First-principles data

Calculations on the reaction Ru(tmm)(CO)3 → Ru(tmm)(CO)2* + CO (Ru(tmm)(CO)3 = tricarbonyl(trimethylenemethane)ruthenium) at a full inhibitor layer of acetylacetone (enol) (bound by Hacac + OH* → C5H7O2* + H2O; 2.8 per nm²) on wurtzite CoO(0001) with 5.7 bridging OH per nm² (a model of cobalt's native oxide) (1.40 nm² cell) with r²SCAN+rVV10 yield a reacting Ru-O distance at the transition state of 2.96 Å and a reacting Ru-C distance at the transition state of 3.05 Å.